DFT results

crystal; space group; theory; remark; result
hexagonal LiICl2; P6_3/mmc; HSE06 hybrid DFT; doubtful: it includes the strain energy of another functional's geometry; E_f -1.01 eV/atom
VAu; P4/mmm; r2SCAN+SOC; -; electronic density of states near the Fermi level (within about 0.4 eV) 1.130 states/eV per atom
monoclinic Si6CSn2Ge3; C2; N12; doubtful: it includes the strain energy of another functional's geometry; mixing energy relative to Si6CGe5 and Si6CSn5 in the C2 structure 15.26 meV per atom
VH4O2BrCl; Cm; r2SCAN meta-GGA; "not the ground state; doubtful"; electron effective mass 1.32 m0